Simulation summary

Within HSE06, (C4H8N10)Cl2·2H2O [P-1] is found to have a calculated energy band gap of 3.37 eV.
Al$_{2}$TeSe$_{2}$ [I4$_{1}$md] was studied in HSE06, where its calculated energy band gap equals 3.29 eV.
K$_{2}$Pt$_{3}$PuO$_{12}$ [R$\bar{3}$m] was studied in HSE06, where its calculated energy band gap equals 0.00 eV.
Ag2Ni2O5 [Fmmm] was studied in HSE06, where its calculated energy band gap equals 0.00 eV.
Pd$_{2}$Si [I4/mmm] was studied in HSE06, where its calculated energy band gap equals 0.00 eV. In the lab, Pd2Si (P-62m) shows a band gap of 0 eV (a metal, no gap).
Within HSE06, LaOF [F$\bar{4}$3m] is found to have a calculated energy band gap of 6.72 eV.
Within HSE06, InSiAs [Imm2] is found to have a calculated energy band gap of 1.17 eV.
Within r2SCAN, BaMgIn2Al [I-4m2] is found to have a calculated energy band gap of 0.00 eV.